Computed values

r²SCAN run on amorphous InGaZnO4, O atom (bonded to 2 In, 1 Ga and 1 Zn; 3.26 Å from the defect) (the lower in coupling of 2 such) at an O vacancy holding two H (charge +2; as one H on metal and a hydroxyl; the missing O was bonded to 1 Ga and 3 Zn; nearest metals Zn at 1.8 Å, Zn at 1.9 Å, Zn at 2.7 Å, Ga at 3.1 Å and In at 3.4 Å) (remark: such values missed their lab check; a learned potential made the glass) finished: quadrupole coupling C_Q of ¹⁷O = 2.26 MHz, field-gradient asymmetry η = 0.79